* As₂Ca₂OSr₂ (I4/mmm, no. 139), temperature: 300, mass of: Sr, mass: 40.1: Boltzmann equation in r2SCAN+rVV10, with Sr's mass set to 40.1 share of the lattice thermal conductivity that is tunnelling between modes at 300 K by the Boltzmann equation in r2SCAN, with one element's mass changed 3.46 %, share of the heat-carrying phonons' scattering that is by four-phonon collisions at 300 K by the Boltzmann equation in r2SCAN, with one element's mass changed 14.7 %, free path beyond which half of the heat is carried at 300 K by the Boltzmann equation in r2SCAN, with one element's mass changed 21.9 nm, lattice thermal conductivity along a at 300 K by the Boltzmann equation in r2SCAN, with one element's mass changed 5.98 W/(m K), lattice thermal conductivity along b at 300 K by the Boltzmann equation in r2SCAN, with one element's mass changed 5.98 W/(m K), lattice thermal conductivity along c at 300 K by the Boltzmann equation in r2SCAN, with one element's mass changed 3.79 W/(m K)
* Cd₂Te₃Zn (Cc, no. 9), temperature: 300, mass of: Cd, mass: 24.3: Boltzmann equation in r2SCAN+rVV10, with Cd's mass set to 24.3 share of the lattice thermal conductivity that is tunnelling between modes at 300 K by the Boltzmann equation in r2SCAN, with one element's mass changed 2.00 %, share of the heat-carrying phonons' scattering that is by four-phonon collisions at 300 K by the Boltzmann equation in r2SCAN, with one element's mass changed 26.0 %, free path beyond which half of the heat is carried at 300 K by the Boltzmann equation in r2SCAN, with one element's mass changed 213.3 nm, lattice thermal conductivity along a at 300 K by the Boltzmann equation in r2SCAN, with one element's mass changed 7.44 W/(m K), lattice thermal conductivity along b at 300 K by the Boltzmann equation in r2SCAN, with one element's mass changed 7.06 W/(m K), lattice thermal conductivity along c at 300 K by the Boltzmann equation in r2SCAN, with one element's mass changed 7.08 W/(m K)